Simulation summary

Crystal & Space group & Theory & Result \\
\hline
orthorhombic EuMn2O5 & Pbam & r2SCAN+U & real part of the dielectric function at 633 nm 7.8; imaginary part of the dielectric function at 633 nm 1.7 \\
tetragonal Hf6InSn & P4/mmm & r²SCAN & Sn 5s electron count per atom (filled states) 1.2; Sn 5s-band center vs. EF (occupied states) -8.54 eV; Sn 5p electron count per atom (filled states) 3.0; Sn 5p-band center vs. EF (occupied states) -3.41 eV \\
monoclinic C16H8F6O2 & P2_1/c & HSE06 & calculated band-gap energy 3.10 eV \\
dissakisite-(La) (CaLaMgAl2Si3O12(OH)) & - & HSE06 & calculated minimum direct band gap 7.04 eV; calculated band gap with SOC 6.90 eV \\
SrMnF4 & I41/a & r2SCAN+U & convex hull distance ΔE_hull 30 meV/atom; crystallographic density Dx 4.12 g/cm³ \\
orthorhombic Y2Rh4Ga5 & Fmmm & r²SCAN & average Y Bader charge 1.77 e; average Rh Bader charge -1.06 e; average Ga Bader charge 0.15 e \\
monoclinic K2NbBr6 & P2_1/c & r2SCAN+rVV10 & electron effective mass m* 3.90 mₑ \\
orthorhombic Ba2AgAu2 & Immm & r²SCAN & density of states at the Fermi level 0.53 per eV per atom \\
tetragonal SnF4 & I4_1/amd & r²SCAN & elastic stiffness constant C11 265 GPa; elastic stiffness constant C12 49.4 GPa; elastic stiffness constant C13 44.8 GPa; elastic stiffness constant C33 71.8 GPa; elastic stiffness constant C44 31.8 GPa; elastic stiffness constant C66 34.2 GPa \\
Pd3S2 & C2/c & r²SCAN & product of resistivity and electron mean free path along the least favourable axis 36.8 ×10⁻¹⁶ Ω m² \\
cubic RhAl7 & Fm-3m & r²SCAN & modulus of rigidity (G) 44.8 GPa; Young's modulus of elasticity 120 GPa; negative ratio of transverse to axial strain 0.33; crystallographic density Dx 4.02 g/cm³; modulus of hydrostatic compression 120 GPa; A^U 1.0 \\
tetragonal Y2Ru5SnB2 & P4/mbm & r²SCAN & formation energy per atom -0.49 eV atom⁻¹ \\